* the reaction TaCp2(NH)* + H* → TaCp(NH)* + CpH* on N-terminated ε-TaN(10-11): harmonic transition-state theory on optB88-vdW//rev-vdW-DF2 (remark: the same calculation in rev-vdW-DF2 missed its lab check on barriers; the barrier may be far too high, as the path may not begin at the reactant's lowest pose; the path's real top is probably higher; only an estimate, as no saddle converged) log10(k$_{f}$/s⁻¹) at 200 °C, per site at unit coverages -6.1, log10(k$_{f}$/s⁻¹) at 300 °C, per site at unit coverages -2.2, log10(k$_{f}$/s⁻¹) at 400 °C, per site at unit coverages 0.6, log10 of the reverse rate constant in s⁻¹ at 300 °C, per site at unit coverages -3.2
* aqueous SiH$_{3}$-GeH$_{3}$ + HF + H$_{3}$O⁺ reaction (Si–Ge cleavage, SiGe cluster model), 3 more waters included explicitly, 1 mol dm⁻³ etchant with its components already associated, proceeds associatively, not by the lowest path found: r2SCAN-D4/SMD//B3LYP-D4 (remark: this method missed its lab check; ωB97M-V's barriers for Ge and SiGe are far above those from measured etch rates) ΔG‡ at 25 °C (maximum rise in G from the reactants or any prior minimum) 128.4 kJ/mol
* non-crystalline SiC hydrogenated to 42 at.% H (cell formula Si$_{40}$C$_{44}$H$_{60}$), reaction Si-CH3 + HBr → Si-Br + CH4 of one molecule with one Si-CH3 bond, attack at Si in 4-fold C coordination, breaking a typical 1.89 Å bond to C, which has 3 H and 1 Si nearest neighbors and bond angles of 111°, 111° and 112° with that bond: r2SCAN+rVV10 (remark: this method missed its lab check on reaction energies; the glass is a bond-switching model) Gibbs free energy of reaction at 25 °C with the byproduct released to the gas phase and each gas at 1 bar -1.18 eV, Gibbs free energy of reaction at 400 °C with the byproduct released to the gas phase and each gas at 1 bar -1.13 eV, Gibbs free energy of reaction at 900 °C with the byproduct released to the gas phase and each gas at 1 bar -1.04 eV
* Ga_i near the a-HfO$_{2}$/a-InGaZn$_{4}$O$_{7}$ interface, 1.0 Å into the amorphous InGaZn4O7 from interface 2, bonded to 5 O at charge +3: r2SCAN (remark: one site in one model; shallow levels aren't counted; includes a wider rearrangement of the stack; the defect moves or rebonds away from this site) charge state stable throughout the band gap of amorphous InGaZn$_{4}$O$_{7}$ 3 e
* a Si dangling bond (backed by three N) near the interface of Si3N4 on the polar faces of Al0.25Ga0.75N, 5.1 Å into the amorphous Si3N4 from interface 2, the N face, (000-1), of Al0.25Ga0.75N against Si3N4, total charge 0, reaction: among the atoms of Si-H + NH3, a step that breaks Si-H, Si-H and N-H and forms Si-H, Si-H and H-N: RPBE + transition-state theory with a kT/h prefactor (remark: one path at one site in one model; a more direct path may be much lower; not checked against measurements) log10 of the ZPE-corrected forward rate constant in s⁻¹ at 125 °C -10.7, log10 of the ZPE-corrected forward rate constant in s⁻¹ at 400 °C -0.8, log10(k$_{reverse}$ [s⁻¹]) at 125 °C, incl. ZPE -10.7, log10(k$_{reverse}$ [s⁻¹]) at 400 °C, incl. ZPE -0.8
* a-In–Ga–Zn–O with cation ratio In:Ga:Zn = 1:3:2, O atom (bonded to 3 Ga; 1.54 Å from the defect) at an O vacancy (charge +2; the missing O was bonded to 2 Ga; nearest metals Ga at 1.6 Å, Ga at 2.7 Å, Zn at 2.8 Å, Ga at 3.1 Å and In at 3.5 Å): HSE06 on r2SCAN geometries (remark: such values missed their lab check; a learned potential made the glass; includes a lasting rearrangement of the glass) ¹⁷O quadrupole coupling C_Q (eQV_zz/h) 6.00 MHz
* InGaZnO$_{4}$ in #10, $\mathrm{Vac_{O}}$-$\mathrm{Vac_{O}}$ associate, Ga and Zn ordered in rows, charge +1, spin 1/2, on the O site with 3 In and 1 Zn at a mean 2.12 Å and the O site with 3 In and 1 Zn at a mean 2.12 Å, about C2h symmetry, nucleus: Ga with 5 O at 1.88 to 2.15 Å, 3.62 Å from the atom with the most spin, mean of 4 alike: DD-PBE0 on HSE06 geometries (remark: this charge is never the stable one) C$_{Q}$(⁶⁹Ga) 8.46 MHz, Voronoi atomic spin population ρ 0.001 electrons
* clean anatase TiO$_{2}$(101) surface, surface Ti atom (bonded to 5 O, and to N of the adsorbate; 0.8 Å below the adsorbate-free surface's top heavy atom) beside intact adsorbed NF3, adsorption density 0.86 nm⁻²: r2SCAN+rVV10 (remark: at best metastable, as a reacted form is lower) minimum bond distance r$_{min}$(Ti–O) 1.79 angstrom, maximum Ti–O bond length 2.03 angstrom, Ti–N bond length to the adsorbate 2.52 angstrom